Simulation summary

Calculations on O-covered Ag(111) at a coverage of 10.4 O atoms/nm², starting from the clean surface (0.86 nm² cell) with r2SCAN+rVV10 (remark: a rebuilt layer, which a real surface needn't reach; from a provisional projection) yield a bond-averaged O–Ag ICOHP for added O with 4-fold Ag coordination and at least one bonded Ag more than 0.6 Å above it of -1.65 eV and a mean ICOBI per O–Ag bond for added O coordinated to 4 Ag and lying more than 0.6 Å below at least one of them of 0.25.